Calculated properties

an extra Cd atom in organosilicate glass (SiCOH), CH2 bridge fraction 25% (q = 0 e, averaged over the simulation cells) was studied in PBEsol on r2SCAN geometries (remark: not checked against measurements; the glass is a bond-switching model; a saddle is unconfirmed), where its migration energy barrier to a distance of 10 Å, referenced to the lowest site equals 0.91 eV. Within ωB97M-V//ωB97X-D3(BJ), the gas-phase dissociative ionization e⁻ + SiF2(OH)2 → SiF(OH)2 + F⁺ + 2 e⁻ (remark: not checked against measurements) is found to have a thermochemical threshold at 0 K of 24.49 eV. Within DFT-LDA, layered hexagonal (held flat) AlN with Gd on 8.33% of the cation sites (clamped to the wurtzite phase's (0001) plane at +1% biaxial strain, one quasi-random Al44Gd4N48 cell) (remark: not checked against measurements) is found to have a cell length a of 3.183 Å and a lattice parameter c of 4.434 Å. Within HSE06 on r2SCAN geometries, an O atom (bonded to 2 In and 1 Ga; 2.96 Å from the defect) at an O vacancy holding one H (charge -1; as H on metal; the missing O was bonded to 3 In and 1 Zn; nearest metals Zn at 1.5 Å, Zn at 1.7 Å, Zn at 1.8 Å, Zn at 2.4 Å and Zn at 3.2 Å) in amorphous InGaZnO4 (a-InGaZnO4) (remark: such values missed their lab check; a learned potential made the glass; metals trap two of the electrons, and in HSE06 such forms are almost never as stable as charge +1; includes a lasting rearrangement of the glass) is found to have an electric quadrupole coupling constant C_Q of the O-17 nucleus of 3.43 MHz. Within DFT (r2SCAN), an In atom (bonded to 5 O and 1 H; to 5 O without the defect; 2.13 Å from the defect) at interstitial H (charge -1; as H on metal; nearest metals In at 1.8 Å, In at 2.1 Å, Ga at 2.9 Å, In at 3.6 Å and In at 3.7 Å) in amorphous phase of In-Ga-Zn-O with 10:1:1 cation stoichiometry (remark: not checked against measurements; a learned potential made the glass; usually not the lowest form at this charge; without the cell's charged background, about 0.2 eV higher per unit of positive charge; with the core hole its sign may differ) is found to have an initial-state In 1s core-level shift (CLS) from the mean In binding energy in the defect-free film of -0.47 eV and a defect-induced initial-state shift in the In 1s binding energy of the same atom of -0.36 eV. Within r2SCAN on HSE06 geometries, a vacancy of N next to a vacancy of Si in beta-Si3N4 [P63/m] (charge 0, spin 1/2, on the N site with 3 Si at a mean 1.73 Å, about Cs symmetry, nucleus: N with 2 Si at 1.71 Å, with the most spin) (remark: in a test radical the isotropic part was over 25% off the all-electron value) is found to have a ¹⁴N Fermi contact hyperfine constant of 57.3 MHz and a ¹⁴N dipolar HFCC A_dip (A∥ = A_iso + 2A_dip) of 33.4 MHz. An O atom (bonded to 3 In and 1 Zn at 1.91 to 2.25 Å) in amorphous In-Ga-Zn oxide (In:Ga:Zn = 4:2:3) (defect-free, quenched sample 6) was studied in r2SCAN with semicore states (remark: such values missed their lab check; a learned potential made the glass), where its electric quadrupole coupling constant C_Q of the O-17 nucleus equals 1.91 MHz. titanium-doped tetragonal-phase ZrO2 (P42/nmc), doping level 12.5% of cation sites (polar-phase (001) in-plane lattice, ε∥ = +2%, this phase in its lowest-energy epitaxial orientation, single quasirandom Zr28Ti4O64 supercell) was studied in r2SCAN+rVV10 (remark: the tetragonal cell is distorted, and is tetragonal only on average), where its density (ρ) equals 5.679 g/cm³ and its effective phonon frequency of the polar modes equals 241 cm⁻¹. Within RPBE//rev-vdW-DF2, the reaction Mo(Cp)* → Mo(cyclo[CCHCHCHCH])* + H* on Si-terminated Mo3Si(110) (remark: this method puts whole depositions too far uphill) is found to have a ΔE of reaction with adsorbates at infinite separation of 0.82 eV. Within transition-state theory on r2SCAN+rVV10, the reaction MoCl5 → MoCl4* + Cl* at a full inhibitor layer of hexafluoroacetylacetone (enol) (bound by Hhfac → C5HO2F6* + ½ H2; 2.8 per nm²) on bare TiN(100) (1.78 nm² cell, gas at 10 Pa) (remark: not checked against measurements; a product has no bond to the surface, and might desorb; an unconfirmed saddle; other bonds change too; the adsorbed precursor is ionized, so this holds only at about one per cell; the product can fall back, so it assumes a further step that takes 1 s; with estimated vibrations) is found to have a log10 of the net rate per site in s⁻¹ at 250 °C, for this reaction in the absence of competing ones of -3.7, a log10 of the net rate per site in s⁻¹ at 400 °C, for this reaction in the absence of competing ones of -6.1 and a log10 of the net rate per site in s⁻¹ at 550 °C, for this reaction in the absence of competing ones of -7.7. Within rev-vdW-DF2//r2SCAN+rVV10, the reaction SiMe3(NMe2) → SiMe3* + NMe2* (SiMe3(NMe2) = (dimethylamino)trimethylsilane) on hydroxylated wurtzite ZnO(0001) (5.6 bridging OH/nm²) (cell footprint 1.08 nm²) (remark: not checked against measurements; other bonds change too; the polar slab has an unscreened field) is found to have a reaction energy from the separated reactants to the adsorbed products, with the surface annealed of -1.59 eV. Within r2SCAN+rVV10//rev-vdW-DF2, the reaction Ta(N(CH3)2)3N* → Ta(N(CH3)2)3* + N* on N-terminated ε-TaN(10-11) (remark: the same calculation in rev-vdW-DF2 missed its lab check; a lower path, on which other bonds change too, may exist) is found to have an ETS − EIS, with the adsorbed reactant as initial state of 2.27 eV.